Compound	System	Method	Remark	Result
amorphous In-Ga-Zn oxide (In:Ga:Zn = 2:1:1)	O atom (bonded to 4 In; 2.63 Å from the defect) at an O vacancy holding one H (charge +1; as H on metal; the missing O was bonded to 3 In and 1 Zn; nearest metals In at 1.9 Å, In at 2.2 Å, In at 2.3 Å, Ga at 3.5 Å and Zn at 3.5 Å)	r2SCAN	not checked against measurements; a learned potential made the glass; includes a lasting rearrangement of the glass; without the cell's charged background, about 0.2 eV higher per unit of positive charge; with the core hole its sign may differ	initial-state O 1s binding-energy shift (relative to its element's mean in the defect-free film) 0.20 eV; initial-state O 1s binding-energy shift (relative to the same atom without the defect) 0.34 eV
amorphous multicomponent oxide with In, Ga and Zn cations in a mole ratio of 1:1:4	O atom (bonded to 1 In and 3 Zn; 3.86 Å from the defect) at interstitial H (charge -1; as a hydroxyl; nearest metals Ga at 2.5 Å, In at 2.5 Å, In at 2.6 Å, In at 2.7 Å and Zn at 2.8 Å)	r2SCAN	not checked against measurements; a learned potential made the glass; it may ionize in a larger cell; metals trap two of the electrons, and in HSE06 such forms are almost never as stable as charge +1; includes a lasting rearrangement of the glass; without the cell's charged background, about 0.2 eV higher per unit of positive charge; with the core hole its sign may differ	initial-state O 1s binding-energy shift (relative to its element's mean in the defect-free film) -0.03 eV; initial-state O 1s binding-energy shift (relative to the same atom without the defect) -0.03 eV
amorphous multicomponent oxide with In, Ga and Zn cations in a mole ratio of 10:1:1	O atom (neighbours In at 2.19 Å (which has 6 O), In at 2.20 Å (5 O), In at 2.25 Å (6 O)), defect-free, quenched sample 4	r2SCAN	not checked against measurements; a learned potential made the glass	initial-state O 1s binding-energy shift (relative to its element's mean in the defect-free film) 0.00 eV
amorphous multicomponent oxide with In, Ga and Zn cations in a mole ratio of 5:1:6	O atom (bonded to 4 In; 2.54 Å from the defect) at interstitial H (charge -1; as H on metal; nearest metals In at 1.9 Å, In at 1.9 Å, In at 2.8 Å, Zn at 3.0 Å and Zn at 3.2 Å)	r2SCAN	not checked against measurements; a learned potential made the glass; usually not the lowest form at this charge; without the cell's charged background, about 0.2 eV higher per unit of positive charge; with the core hole its sign may differ	initial-state O 1s binding-energy shift (relative to its element's mean in the defect-free film) 0.56 eV; initial-state O 1s binding-energy shift (relative to the same atom without the defect) 0.27 eV
low-density non-crystalline InGaZnO₄ (mass density 5.24 g/cm³)	O atom (bonded to 1 In, 1 Ga and 1 Zn; 3.12 Å from the defect) at interstitial H (charge -1; as H on metal; nearest metals Ga at 1.6 Å, Ga at 2.5 Å, In at 2.7 Å, Ga at 3.2 Å and Ga at 3.8 Å)	r2SCAN	not checked against measurements; a learned potential made the glass; usually not the lowest form at this charge; without the cell's charged background, about 0.2 eV higher per unit of positive charge; with the core hole its sign may differ	initial-state O 1s binding-energy shift (relative to its element's mean in the defect-free film) -0.60 eV; initial-state O 1s binding-energy shift (relative to the same atom without the defect) -0.01 eV
amorphous multicomponent oxide with In, Ga and Zn cations in a mole ratio of 1:2:1	O atom (bonded to 2 In and 2 Ga; 3.20 Å from the defect) at an O vacancy holding one H (charge -1; as H on metal; the missing O was bonded to 1 In, 1 Ga and 1 Zn; nearest metals In at 2.0 Å, Zn at 2.1 Å, Ga at 2.6 Å, Ga at 3.2 Å and Zn at 3.5 Å)	r2SCAN	not checked against measurements; a learned potential made the glass; metals trap two of the electrons, and in HSE06 such forms are almost never as stable as charge +1; includes a lasting rearrangement of the glass; without the cell's charged background, about 0.2 eV higher per unit of positive charge; with the core hole its sign may differ	initial-state O 1s binding-energy shift (relative to its element's mean in the defect-free film) 0.03 eV; initial-state O 1s binding-energy shift (relative to the same atom without the defect) 0.03 eV
amorphous multicomponent oxide with In, Ga and Zn cations in a mole ratio of 3:1:2	O atom (bonded to 3 In and 1 Zn; 2.41 Å from the defect) at an O vacancy (charge +2; the missing O was bonded to 2 In and 1 Zn; nearest metals Zn at 2.0 Å, In at 2.3 Å, In at 2.6 Å, Ga at 3.2 Å and Zn at 3.3 Å)	r2SCAN	not checked against measurements; a learned potential made the glass; without the cell's charged background, about 0.2 eV higher per unit of positive charge; with the core hole its sign may differ	initial-state O 1s binding-energy shift (relative to its element's mean in the defect-free film) 0.40 eV; initial-state O 1s binding-energy shift (relative to the same atom without the defect) 0.79 eV
amorphous multicomponent oxide with In, Ga and Zn cations in a mole ratio of 3:1:1	O atom (bonded to 2 In and 2 Zn; 2.83 Å from the defect) at interstitial H (charge -1; as H on metal; nearest metals In at 1.8 Å, Ga at 1.9 Å, In at 2.8 Å, In at 3.0 Å and In at 3.2 Å)	r2SCAN	not checked against measurements; a learned potential made the glass; usually not the lowest form at this charge; without the cell's charged background, about 0.2 eV higher per unit of positive charge; with the core hole its sign may differ	initial-state O 1s binding-energy shift (relative to its element's mean in the defect-free film) -0.50 eV; initial-state O 1s binding-energy shift (relative to the same atom without the defect) -0.03 eV
glassy In₂O₃	O atom (bonded to 3 In; 3.58 Å from the defect) at interstitial H (charge -1; as H on metal; nearest metals In at 1.7 Å, In at 2.0 Å, In at 3.0 Å, In at 3.1 Å and In at 3.1 Å)	r2SCAN	not checked against measurements; a learned potential made the glass; usually not the lowest form at this charge; includes a lasting rearrangement of the glass; without the cell's charged background, about 0.2 eV higher per unit of positive charge; with the core hole its sign may differ	initial-state O 1s binding-energy shift (relative to its element's mean in the defect-free film) 0.12 eV; initial-state O 1s binding-energy shift (relative to the same atom without the defect) 0.14 eV
amorphous multicomponent oxide with In, Ga and Zn cations in a mole ratio of 1:3:6	O atom (neighbours Zn at 1.96 Å (which has 4 O), In at 2.05 Å (5 O), Zn at 2.09 Å (5 O), Zn at 2.27 Å (4 O); 2.55 Å from the defect) at interstitial H (charge -1; as H on metal; nearest metals Zn at 1.6 Å, Zn at 1.7 Å, Ga at 2.3 Å, Zn at 2.8 Å and In at 3.1 Å)	r2SCAN	not checked against measurements; a learned potential made the glass; usually not the lowest form at this charge; without the cell's charged background, about 0.2 eV higher per unit of positive charge; with the core hole its sign may differ	initial-state O 1s binding-energy shift (relative to its element's mean in the defect-free film) 0.02 eV; initial-state O 1s binding-energy shift (relative to the same atom without the defect) -0.45 eV
amorphous Ga2O3	O atom (bonded to 3 Ga; 2.74 Å from the defect) at an O vacancy holding one H (charge +1; as H on metal; the missing O was bonded to 3 Ga; nearest metals Ga at 1.7 Å, Ga at 1.8 Å, Ga at 2.4 Å, Ga at 3.0 Å and Ga at 3.1 Å)	r2SCAN	not checked against measurements; a learned potential made the glass; includes a lasting rearrangement of the glass; without the cell's charged background, about 0.2 eV higher per unit of positive charge; with the core hole its sign may differ	initial-state O 1s binding-energy shift (relative to its element's mean in the defect-free film) 0.23 eV; initial-state O 1s binding-energy shift (relative to the same atom without the defect) 0.12 eV
amorphous In-Zn-O with In:Zn = 1:1	O atom (bonded to 3 In and 1 Zn; 3.29 Å from the defect) at interstitial H (charge -1; as a hydroxyl; nearest metals Zn at 2.4 Å, Zn at 2.6 Å, Zn at 2.7 Å, Zn at 2.7 Å and Zn at 2.9 Å)	r2SCAN	not checked against measurements; a learned potential made the glass; it may ionize in a larger cell; metals trap two of the electrons, and in HSE06 such forms are almost never as stable as charge +1; includes a lasting rearrangement of the glass; without the cell's charged background, about 0.2 eV higher per unit of positive charge; with the core hole its sign may differ	initial-state O 1s binding-energy shift (relative to its element's mean in the defect-free film) 0.07 eV; initial-state O 1s binding-energy shift (relative to the same atom without the defect) -0.04 eV
amorphous multicomponent oxide with In, Ga and Zn cations in a mole ratio of 4:1:1	O atom (of a hydroxyl; neighbours In at 2.12 Å (which has 5 O), In at 2.21 Å (6 O), Zn at 2.36 Å (5 O); H at 0.984 Å; 0.98 Å from the defect) at interstitial H (charge +1; as a hydroxyl; nearest metals Ga at 2.5 Å, In at 2.5 Å, In at 2.5 Å, Zn at 2.7 Å and In at 3.3 Å)	r2SCAN	not checked against measurements; a learned potential made the glass; without the cell's charged background, about 0.2 eV higher per unit of positive charge; with the core hole its sign may differ	initial-state O 1s binding-energy shift (relative to its element's mean in the defect-free film) 1.24 eV; initial-state O 1s binding-energy shift (relative to the same atom without the defect) 1.56 eV
amorphous In-Ga-Zn oxide (In:Ga:Zn = 2:1:3)	O atom (bonded to 3 In; to 4 In without the defect; 3.48 Å from the defect) at interstitial H (charge +1; as a hydroxyl; nearest metals Zn at 2.4 Å, Zn at 2.4 Å, In at 2.7 Å, In at 2.8 Å and In at 2.8 Å)	r2SCAN	not checked against measurements; a learned potential made the glass; without the cell's charged background, about 0.2 eV higher per unit of positive charge; with the core hole its sign may differ	initial-state O 1s binding-energy shift (relative to its element's mean in the defect-free film) -0.32 eV; initial-state O 1s binding-energy shift (relative to the same atom without the defect) -0.38 eV
amorphous In-Ga-O with In:Ga = 1:1	O atom (bonded to 3 In; 3.89 Å from the defect) at interstitial H (charge -1; as H on metal; nearest metals In at 1.9 Å, In at 2.3 Å, In at 2.7 Å, In at 3.2 Å and Ga at 3.4 Å)	r2SCAN	not checked against measurements; a learned potential made the glass; usually not the lowest form at this charge; without the cell's charged background, about 0.2 eV higher per unit of positive charge; with the core hole its sign may differ	initial-state O 1s binding-energy shift (relative to its element's mean in the defect-free film) -0.29 eV; initial-state O 1s binding-energy shift (relative to the same atom without the defect) -0.03 eV
amorphous In-Ga-Zn oxide (In:Ga:Zn = 1:1:2)	O atom (bonded to 1 In and 3 Zn; 2.58 Å from the defect) at an O vacancy holding two H (charge 0; as two H on metals; the missing O was bonded to 2 In and 2 Zn; nearest metals Zn at 2.1 Å, Zn at 2.2 Å, In at 2.2 Å, In at 2.5 Å and Zn at 3.5 Å)	r2SCAN	not checked against measurements; a learned potential made the glass; with the core hole its sign may differ	initial-state O 1s binding-energy shift (relative to its element's mean in the defect-free film) 0.62 eV; initial-state O 1s binding-energy shift (relative to the same atom without the defect) 0.18 eV
amorphous In-Ga-Zn oxide (In:Ga:Zn = 2:2:1)	O atom (bonded to 2 In and 1 Ga; 2.74 Å from the defect) at interstitial H (charge +1; as a hydroxyl; nearest metals Ga at 2.3 Å, Ga at 2.3 Å, Zn at 2.4 Å, Zn at 2.5 Å and In at 2.6 Å)	r2SCAN	not checked against measurements; a learned potential made the glass; includes a lasting rearrangement of the glass; without the cell's charged background, about 0.2 eV higher per unit of positive charge; with the core hole its sign may differ	initial-state O 1s binding-energy shift (relative to its element's mean in the defect-free film) -0.08 eV; initial-state O 1s binding-energy shift (relative to the same atom without the defect) 0.15 eV
amorphous Ga-Zn-O with Ga:Zn = 1:2	O atom (bonded to 1 Ga and 2 Zn; 2.70 Å from the defect) at interstitial H (charge -1; as a hydroxyl; nearest metals Zn at 2.4 Å, Ga at 2.5 Å, Zn at 2.5 Å, Zn at 2.5 Å and Ga at 3.0 Å)	r2SCAN	not checked against measurements; a learned potential made the glass; metals trap two of the electrons, and in HSE06 such forms are almost never as stable as charge +1; without the cell's charged background, about 0.2 eV higher per unit of positive charge; with the core hole its sign may differ	initial-state O 1s binding-energy shift (relative to its element's mean in the defect-free film) -0.34 eV; initial-state O 1s binding-energy shift (relative to the same atom without the defect) 0.17 eV
amorphous multicomponent oxide with In, Ga and Zn cations in a mole ratio of 4:2:3	O atom (bonded to 2 In and 2 Zn; to 3 In and 1 Zn without the defect; 1.95 Å from the defect) at an O vacancy (charge +2; the missing O was bonded to 2 In and 1 Zn; nearest metals Zn at 2.0 Å, In at 2.4 Å, In at 2.6 Å, In at 3.1 Å and Zn at 3.1 Å)	r2SCAN	not checked against measurements; a learned potential made the glass; without the cell's charged background, about 0.2 eV higher per unit of positive charge; with the core hole its sign may differ	initial-state O 1s binding-energy shift (relative to its element's mean in the defect-free film) 0.16 eV; initial-state O 1s binding-energy shift (relative to the same atom without the defect) 0.33 eV
amorphous multicomponent oxide with In, Ga and Zn cations in a mole ratio of 1:4:1	O atom (bonded to 3 In; 2.82 Å from the defect) at an O vacancy holding two H (charge +2; as one H on metal and a hydroxyl; the missing O was bonded to 3 Ga; nearest metals Ga at 1.8 Å, Ga at 2.4 Å, Ga at 2.8 Å, Ga at 2.9 Å and Ga at 3.1 Å)	r2SCAN	not checked against measurements; a learned potential made the glass; without the cell's charged background, about 0.2 eV higher per unit of positive charge; with the core hole its sign may differ	initial-state O 1s binding-energy shift (relative to its element's mean in the defect-free film) -0.38 eV; initial-state O 1s binding-energy shift (relative to the same atom without the defect) -0.06 eV
amorphous Ga-Zn-O with Ga:Zn = 1:1	O atom (bonded to 2 Ga and 2 Zn; to 2 Ga and 1 Zn without the defect; 3.12 Å from the defect) at an O vacancy (charge 0; the missing O was bonded to 2 Ga and 1 Zn; nearest metals Zn at 1.6 Å, Ga at 1.6 Å, Ga at 2.7 Å, Zn at 3.7 Å and Ga at 3.7 Å)	r2SCAN	not checked against measurements; a learned potential made the glass; with the core hole its sign may differ	initial-state O 1s binding-energy shift (relative to its element's mean in the defect-free film) 0.49 eV; initial-state O 1s binding-energy shift (relative to the same atom without the defect) 0.15 eV
amorphous In-Zn oxide (In:Zn = 1:2)	O atom (bonded to 2 In and 2 Zn; to 2 In and 1 Zn without the defect; 2.53 Å from the defect) at interstitial H (charge -1; as a hydroxyl; nearest metals Zn at 2.5 Å, Zn at 2.5 Å, Zn at 2.6 Å, Zn at 2.6 Å and In at 2.7 Å)	r2SCAN	not checked against measurements; a learned potential made the glass; it may ionize in a larger cell; metals trap two of the electrons, and in HSE06 such forms are almost never as stable as charge +1; without the cell's charged background, about 0.2 eV higher per unit of positive charge; with the core hole its sign may differ	initial-state O 1s binding-energy shift (relative to its element's mean in the defect-free film) -0.55 eV; initial-state O 1s binding-energy shift (relative to the same atom without the defect) -0.18 eV
amorphous In-Zn-O with In:Zn = 5:1	O atom (bonded to 3 In; 3.26 Å from the defect) at interstitial H (charge -1; as H on metal; nearest metals In at 1.9 Å, In at 1.9 Å, In at 2.1 Å, In at 3.0 Å and In at 3.2 Å)	r2SCAN	not checked against measurements; a learned potential made the glass; usually not the lowest form at this charge; without the cell's charged background, about 0.2 eV higher per unit of positive charge; with the core hole its sign may differ	initial-state O 1s binding-energy shift (relative to its element's mean in the defect-free film) -0.20 eV; initial-state O 1s binding-energy shift (relative to the same atom without the defect) -0.14 eV
amorphous Ga-Zn-O with Ga:Zn = 2:1	O atom (bonded to 4 Ga; 3.46 Å from the defect) at an O vacancy holding two H (charge +2; as one H on metal and a hydroxyl; the missing O was bonded to 3 Ga; nearest metals Ga at 1.6 Å, Ga at 2.0 Å, Ga at 2.3 Å, Zn at 3.1 Å and Ga at 3.2 Å)	r2SCAN	not checked against measurements; a learned potential made the glass; without the cell's charged background, about 0.2 eV higher per unit of positive charge; with the core hole its sign may differ	initial-state O 1s binding-energy shift (relative to its element's mean in the defect-free film) 0.89 eV; initial-state O 1s binding-energy shift (relative to the same atom without the defect) 0.40 eV